DFT results

Compound, Symmetry, System, Method, Remark, Principal ⁹¹Zr hyperfine value (smallest in size) [MHz], Principal ⁹¹Zr hyperfine value (middle in size) [MHz], Principal ⁹¹Zr hyperfine value (largest in size) [MHz]
monoclinic ZrO2, P21/c, "Cl on O's site next to Sc on Zr's site, charge -1, spin 1/2, on the O site with 3 Zr at a mean 2.09 Å, about C1 symmetry, nucleus: Zr with 7 O at 2.05 to 2.30 Å, 3.29 Å from the atom with the most spin", HSE06, "hardly checked against measurements for such a metal; much of the isotropic part may be the PAW potential's error; the isotropic part is numerically unsure by about 3 MHz; the orbital term is left out, and may be large; the isotropic part lacks core polarization", 4.14, 6.01, 7.21